formula & symmetry & case & functional & remark & axial ⁴⁷Ti hyperfine coupling b (A∥ = a + 2b) [MHz] \\
\hline
monoclinic HfO2 & P21/c & Ti on Hf's site, charge -1, spin 1/2, about C1 symmetry, nucleus: Ti with 7 O at 2.03 to 2.32 Å, part of the defect and with the most spin & PBEsol on HSE06 geometries & transition-metal guests' couplings missed their lab check; the orbital term is left out, and may be large & 14.6 \\
rutile TiO2 & P42/mnm, #136 & H in an interstitial position (H_i), charge 0, spin 1/2, about C1 symmetry, nucleus: Ti with 6 O at 1.90 to 2.01 Å, 3.56 Å from the atom with the most spin & HSE06 hybrid DFT & hardly checked against measurements for such a metal; the orbital term is left out, and may be large & -0.45 \\
4H-SiC & P63mc & interstitial Ti, 4H polytype, charge 0, spin 1, about Cs symmetry, nucleus: Ti with 6 C at 2.13 to 2.36 Å and 6 Si at 2.20 to 2.46 Å, part of the defect and with the most spin & r2SCAN on HSE06 geometries & transition-metal guests' couplings missed their lab check; the ground state is unsure; the orbital term is left out, and may be large; in a test radical the isotropic part was over 25% off the all-electron value & -2.75 \\
β-Si3N4 & P63/m, #176 & Ti in an interstitial position (Ti_i), charge +1, spin 3/2, about S6 symmetry, nucleus: Ti with 6 N at 2.43 Å, part of the defect and with the most spin & HSE06 hybrid DFT & transition-metal guests' couplings missed their lab check; the orbital term is left out, and may be large & -1.35 \\